DFT results

[optB88-vdW on rev-vdW-DF2 geometries] pristine Ru(0001), ordered monolayer of the thiol C2H6S (R-SH → RS* + ½ H2, R = ethyl), 3.97 molecules per nm², 1 per cell (remark: not checked against measurements; noisy by about 0.05 eV): work function of the unfunctionalized surface = 5.32 eV